The (010) surface of gallium aluminum antimonide Ga2Al3Sb5 in Imm2, No. 44 was studied in r2SCAN+rVV10, where its ionization energy equals 5.0 eV.